DFT results

monoclinic HfO2(010) between TiN(001) electrodes with 7.5 more O per nm², interstitial H (2.1 Å into the monoclinic HfO2(010) from the electrode's outer plane; nearest its centre are H at 0.0 Å, O at 1.0 Å and O at 1.7 Å) in a stack / PBEsol on r²SCAN geometries (remark: atoms' shifts narrowly missed their lab check; one small model of the interface) / initial-state contribution to the defect-induced Hf 4f binding-energy shift ΔEB of an individual atom 3.1 Å from the defect center (algebraically higher of 2 distinct shifts at that distance) 0.32 eV / change in initial-state Ti 2p binding energy caused by the defect at one atom 3.1 Å from its centre 0.20 eV / change in initial-state O 1s binding energy caused by the defect at one atom 3.2 Å from its centre -0.10 eV